[GFN1-xTB (tight binding)] CoAuNi2Si4 (Pm) (remark: doubtful: it relaxed to a cell whose proportions differ from the given one's by over 8%): shear modulus (Hill average) = 26.96 GPa, Young's modulus (Hill average) = 74.66 GPa, Poisson's ratio (Hill average) = 0.385, longitudinal speed of sound in a polycrystal = 4.506 km/s, transverse speed of sound in a polycrystal = 1.951 km/s, elastic Debye temperature = 270.8 K
[HSEsol] YScAlN3 (P3m1): calculated band gap = 1.3 eV
[r2SCAN+rVV10] Zr2TiTaSi4 (Pmm2): density of states within about 0.2 eV of the Fermi level = 0.413 states/eV per atom
[GLLB-SC] Mg2AsI (R3m), external pressure of 2 GPa: calculated band gap = 2.3 eV
[PET-OMat-S (machine-learned potential)] CdCePd (P-62m): volume = 23 Å³ per atom
[DFT (PBEsol)] PtCu3Al8 (C222), -2% equibiaxial strain in (100): lattice constant a = 4.993 Å, lattice constant b = 8.312 Å, lattice constant c = 8.421 Å, density = 5.717 g/cm³, mean distance to the nearest neighbour = 2.524 Å, shortest distance from Cu to its first shell of neighbours = 2.497 Å
[rev-vdW-DF2] V2WMoO8 (P-6m2): volume = 11 Å³ per atom
[r2SCAN+rVV10] HgSiNP (P-6m2): density of states within about 0.2 eV of the Fermi level = 0.817 states/eV per atom
[PBEsol+D3(BJ)] CaMgZn4As4 (P2/m), -3.6% equibiaxial strain in (001): calculated band gap = 0.0 eV
[PBE0@PBE] 14H-silicon carbide (P3m1), (10-10) in-plane biaxial strain of +1.5%, no out-of-plane cell relaxation: calculated band gap = 3.2 eV [experiment: unstrained SiC (6H): band gap 3.0 eV (indirect, approximate)]
[rVV10] GeGa3SbS7 (P3m1): density of states within about 0.4 eV of the Fermi level = 0.107 states/eV per atom
[r2SCAN+D3(BJ)] GaB7N8 (Imm2), external pressure of 1 GPa: longest distance from Ga to its first shell of neighbours = 1.654 Å, change in volume = -2.644 %
[MACE-MPA-0 (machine-learned potential)] Mn2CuAl (Pmmm): bulk modulus = 129 GPa
[DFT (PBE)] Ge2Sb2S2Te3 (Cm) (remark: doubtful): hole mass (harmonic mean over directions) = 0.215 m_e
[LAK] Ta2Nb2CN3 (Cm): density of states within about 0.2 eV of the Fermi level = 0.281 states/eV per atom
[DFT (PBEsol)] NbMoRuCo (Pmmm), -0.5% equibiaxial strain in (100): density of states within about 0.2 eV of the Fermi level = 1.091 states/eV per atom, mean Fermi velocity = 4.453 10⁵ m/s, energy relative to the unstrained cell = 0.635 meV/atom, mean in-plane stress, positive in tension = -1.296 GPa